| compound | space group | case | theory | remark | result |
|---|---|---|---|---|---|
| the reaction CN* → C* + N* on Ir(211) | - | - | harmonic transition-state theory on rev-vdW-DF2 | this method missed its lab check on barriers | base-10 logarithm of the forward reaction rate constant in s⁻¹ at 200 °C 0.7; base-10 logarithm of the forward reaction rate constant in s⁻¹ at 300 °C 2.8; base-10 logarithm of the forward reaction rate constant in s⁻¹ at 400 °C 4.4; log10(k_rev/s⁻¹) at 300 °C, per site at unit coverages 1.8 |
| o-Hf0.5Zr0.5O2(100)/a-Al2O3 heterostructure | - | Al atom (bonded to 5 O at 1.77 to 1.95 Å; 4.9 Å into the amorphous Al2O3 from the interface) in a stack | HSE06 ΔSCF | atoms' shifts narrowly missed their lab check; one small model of the interface; the alloy is an ordered stand-in; the frozen core made Al's shifts 12% off in test molecules | EB − ⟨EB⟩ for Al 2p (average taken inside the amorphous Al2O3) -0.08 eV |
| rutile tin dioxide | P4_2/mnm, no. 136 | aluminum dopant on a tin site (AlSn) | r2SCAN with HSE06 band edges | a further charge may be stable; this method missed its lab check | highest stable charge state 1 e; lowest value of q among the stable charge states -1 e |
| single Cu adatom on Ru(0001) with 0.25 ML Ta substituted into the top layer | - | - | RPBE | not checked against measurements; the added element's arrangement is assumed | hopping diffusion barrier E_hop along the lowest-barrier direction 0.272 eV |
| an antiparallel bilayer of ZrS2 on GaSe with its upper layer shifted 5/6 of the cell's long diagonal from AbbA AcB stacking | - | sites lettered from the bottom, anions in capitals, strained to a common lattice, AbbA BaC is at 1/3 | r2SCAN+rVV10 | not checked against measurements | E_rel (reference stacking: AbbA BaC) 33.68 meV per unit cell; interlayer spacing d (between the facing atomic planes) 3.476 Å; electrostatic potential difference (vacuum above minus vacuum below) -108.8 mV |
| Hf0.5Zr0.5O2 (Pbcn, SG 60) with cerium at 6.25% of cation sites | - | epitaxial constraint: polar phase (111), biaxial strain +3%, orientation of lowest energy for this phase, 1 SQS, Hf15Zr15Ce2O64 | PBEsol | not checked against measurements | shortest pseudocubic lattice parameter 5.071 Å; middle pseudocubic lattice parameter 5.230 Å; pseudocubic long-axis length 5.570 Å |
| hydroxylated α-cristobalite SiO2(101) with 4.9 single silanols per nm² | - | reaction O-GaEt2* + NH3 → O-GaEt(NH2)* + C2H6 (co-reactant's ligand exchange; following O-H* + GaEt3 → O-GaEt2* + C2H6; the grafted Ga is bonded to one O and one OH of the surface), lateral cell area of 1.63 nm² | r2SCAN+rVV10 | - | lower limit of the transition-state imaginary frequency 953 cm^-1 |
| wurtzite gallium nitride | P6_3mc, no. 186 | magnesium-hydrogen pair (Mg(Ga)–H(i)), charge 0, Cs symmetry, local vibrational mode: the 3rd highest of 4, a bend or wag of H across its bond to N | r²SCAN | - | fraction of the mode's kinetic energy localized on the defect's H atom 0.96; polar angle θ of the displacement relative to c (defect H) 88 ° |
| IGZO | P2/m, no. 10 | vacancy-hydrogen pair (v(Ga)–H(i)), Ga and Zn ordered in rows, charge -1, spin 1/2, about C1 symmetry, nucleus: Zn with 4 O at 1.96 to 2.00 Å, 2.0 Å from the atom with the most spin | DD-PBE0 on HSE06 geometries | this charge is never the stable one; the isotropic part lacks core polarization | a_iso(⁶⁷Zn) -15.6 MHz; axial component (A∥ − A_iso)/2 of the ⁶⁷Zn hyperfine tensor -1.26 MHz |
| polar orthorhombic (Pca21) HfO2 | - | (111) film at -2% biaxial strain, single domain, axis 1 the long one and 3 along the polarization as counted from fluorite | PBEsol | not checked against measurements | d33,f (clamped film, out-of-plane) -2.52 pm/V |
| gas-phase dissociative electron attachment e⁻ + Ru(acac)(CO)2 → Ru(CO)2⁻ + acac | - | acac: acetylacetonato | B2GP-PLYP-D3(BJ)//ωB97X-D3(BJ) | not checked against measurements | reaction threshold energy from thermochemistry at 0 K 2.95 eV |
| m-phase HfO2(001) contacted on both sides by Ti3AlC(001) | - | Hf atom (bonded to 5 O at 1.97 to 2.29 Å and 1 N at 2.75 Å; bonded to the added N; 2.7 Å into the monoclinic HfO2(001) from the electrode's outer plane) at interstitial N (0.4 Å outside the electrode's outer plane) in a stack | LAK ΔSCF on r2SCAN geometries | atoms' shifts narrowly missed their lab check; one small model of the interface; the stack's own moments are left out; a final state screened by an electron from the metal, up to 1 eV under the poorly screened one; the oxide's binding energies are probably too high | shift in Hf 4f core-electron binding energy (CEBE) on going from HfF4 gas (vacuum-level zero) to the solid (Fermi-level zero) -8.75 eV |
| gaseous chlorodimethylaluminium dimer ([AlMe2Cl]2) | - | C atom (bonded to 3 H and Al; one of 4 alike), one molecule in free space | r2SCAN on r2SCAN+rVV10 geometries | - | ground-state partial charge on C from Bader analysis -0.76 e; C Bader charge (core-hole state, incl. hole charge) -1.38 e |
| the gas-phase dissociative ionization e⁻ + InMe3(OH2) → InMe2(OH2) + CH3⁺ + 2 e⁻ | - | - | r2SCAN-D4//ωB97X-D3(BJ) | not checked against measurements | reaction threshold energy from thermochemistry at 0 K 12.66 eV |
| non-crystalline SiCN hydrogenated to 21 at.% H (cell formula Si46N32C26H28) | - | reaction Si-N + NH3 → Si-NH2 + H-N of one molecule with one Si-N bond, at one 1.84 Å bond picked for a low transition state, with the attacked Si bonded to 1 N and 3 C, and the leaving N to 3 Si at angles of 84° and 132° to the bond, in the product | r2SCAN+rVV10 | the glass is a bond-switching model | Si–N distance for the scissile bond (attacked to departing atom) 3.01 Å; interatomic distance from the attacked Si center to the N of the reacting molecule 1.74 Å; d(N_molecule–H_transferred) 1.96 Å; d(N_leaving–H_transferred) 1.02 Å |
| amorphous In-Ga-Zn oxide (In:Ga:Zn = 2:3:1) | - | Ga atom (with a share of the trapped electrons; neighbours O at 1.83, 1.88 and 1.94 Å; nearest metal Ga at 2.48 Å; 1.69 Å from the defect) at an O vacancy (charge 0; the missing O was bonded to 1 In and 2 Ga; nearest metals Ga at 1.4 Å, Ga at 1.7 Å, In at 2.3 Å, Ga at 3.5 Å and Zn at 3.6 Å) | r²SCAN | a learned potential made the glass | additional s electron count in the atom's sphere compared with its defect-free value 0.08 |
| dissociative electron attachment to gas-phase Sn(SH) giving SH⁻ and Sn | - | - | B2GP-PLYP-D3(BJ)//ωB97X-D3(BJ) | not checked against measurements; an atom's spin-orbit lowering may be too small | reaction threshold energy from thermochemistry at 0 K 0.81 eV |
| LuNiC2 | Amm2, no. 38 | - | PBEsol | not checked against measurements; the phonons aren't converged; the lattice has imaginary phonons at 295 K in one or more functionals | (ρ₀λ)_a, constant mean free path 9.97 ×10⁻¹⁶ Ω m²; resistivity–mean free path product for transport along b, constant-λ approximation 37.3 ×10⁻¹⁶ Ω m²; product of bulk resistivity and electron mean free path for current along c, with constant mean free path 52.4 ×10⁻¹⁶ Ω m²; directionally averaged resistivity–mean free path product, constant-λ approximation 20.5 ×10⁻¹⁶ Ω m² |
| SiBr3* → SiBr2* + Br* on the Si/Ti-terminated C54-TiSi2(131) surface (lattice parameters a < b < c) | - | - | harmonic transition-state theory on rev-vdW-DF2 | this method missed its lab check on barriers; a reactant or product has no intact minimum; further bonds break past the saddle | base-10 logarithm of the forward reaction rate constant in s⁻¹ at 200 °C 11.9; base-10 logarithm of the forward reaction rate constant in s⁻¹ at 300 °C 12.1; base-10 logarithm of the forward reaction rate constant in s⁻¹ at 400 °C 12.2 |
| aqueous Ge(GeH3)2(OH)–H + F⁻ reaction (Ge–H scission, cluster model of germanium) | - | 3 extra explicit H2O, [etchant] = 1 M, direct route, no adduct | r2SCAN-D4/SMD//B3LYP-D4 | this method missed its lab check; rough, as its top isn't a saddle; ωB97M-V's barriers for Ge and SiGe are far above those from measured etch rates | free energy of activation ΔG_act (25 °C, max. rise from reactants or any prior minimum) 135.5 kJ/mol; log10 of the per-bond transition state theory rate in s⁻¹ at 25 °C in 1 M etchant -10.9 |
| Zr on the Ti site at the 180° ferroelectric domain wall on the (110) plane in tetragonal PbTiO3 | - | a, b lattice-matched to SrTiO3, defect charge 0 e, position (0.5, 0.5, 0.5) in fractions of the non-polar parent unit cell, 1 defect/91 Å² of domain wall | PBEsol on r2SCAN+rVV10 geometries | not checked against measurements | Eb to the domain wall (positive if attractive) 0.077 eV; energy difference between the two domains (absolute value) 0.000 eV |
| rhodium | Fm-3m, no. 225 | phosphorus at an interstitial site (P(i)) | RPBE + defect scattering theory | - | specific residual resistivity (dilute limit) 3.70 μΩ cm per at.% |
| CO on C-type (bixbyite) In2O3(111) after fluorination to 3.4 bridging F per square nanometre | - | molecularly adsorbed at 0.56 per nm² | HSE06-D3//r2SCAN+rVV10 | not checked against measurements; a bond of the surface opens | ΔE_ads (negative means binding) -0.48 eV |
| dangling bond on nitrogen bridging two silicon atoms, with hydrogen introduced, near the interface of a Si2N2O film on (001)-oriented Si | - | 0.4 Å deep in a-Si2N2O, measured from interface 1 | r²SCAN | one site in one model; the defect moves or rebonds away from this site; a lower structure may be missing; not checked against measurements | detachment energy of hydrogen as a free atom, with the charge state staying at 0 2.97 eV; binding energy relative to an isolated H atom with the Fermi level at Si midgap (positive = bound) 2.97 eV; H detachment energy to a free atom (electron chemical potential at the Si conduction band bottom, positive if bound) 2.97 eV |